Q: What does RPBE on r²SCAN geometries give for the recoil ejection of Cl from the surface of amorphous HfO<sub>2</sub> with 6.7 OH per nm², then with OH replaced by Cl at 1.7 per nm² (kick along the outward normal to the Cl atom, which has 2 Cl-Hf bonds to the surface and lies 2.32 Å below the highest atom, 1.19 nm² cell at 0 K) (remark: not checked against measurements; a learned potential made the glass)?
A: The unrelaxed removal energy of neutral Cl (all atoms fixed) is 5.22 eV.

Task: estimate the RPBE//r²SCAN+rVV10 result for the reaction O-H* + SiH3(NiPr2) → O-SiH3* + HNiPr2 (first ligand exchange) on hydroxylated m-ZrO<sub>2</sub> ((-111)) with surface densities of 2.3 terminal OH, 2.3 bridging OH and 2.3 H<sub>2</sub>O per nm² (1.33 nm² cell) (remark: r2SCAN+rVV10 missed its lab check on barriers; other bonds change too).
Answer: E<sub>a</sub> from the adsorbed state 0.12 eV, E<sub>TS</sub> − E(separated reactants) 1.09 eV and reverse barrier height with respect to the products in their adsorbed state 0.72 eV

Q: What does harmonic transition-state theory on r²SCAN+rVV10//rev-vdW-DF2 give for the reaction AlH(iPr-amd)* → Al(iPr-amd)* + H* on Al-terminated NiAl(100) (iPr-amd: N,N'-diisopropylacetamidinate) (remark: the same calculation in rev-vdW-DF2 missed its lab check on barriers)?
A: The log10(k<sub>1</sub>/s⁻¹), forward step, T = 200 °C is 0.3, the log10(k<sub>1</sub>/s⁻¹), forward step, T = 300 °C is 2.7, the log10(k<sub>1</sub>/s⁻¹), forward step, T = 400 °C is 4.4 and the base-10 logarithm of the per-site reverse rate constant in s⁻¹ at 300 °C and unit coverages is 2.5.

Q: What does PBEsol on HSE06 geometries give for interstitial Ti in zinc-blende GaAs in F-43m (charge +1, spin 3/2, about Td symmetry, nucleus: Ga with 4 As at 2.45 to 2.46 Å, 4.71 Å from the atom with the most spin, mean of 12 alike) (remark: the isotropic part lacks core polarization)?
A: The isotropic hf interaction constant a of ⁶⁹Ga is 13.1 MHz and the b(⁶⁹Ga) (axial hf term, A∥ = a + 2b) is 0.30 MHz.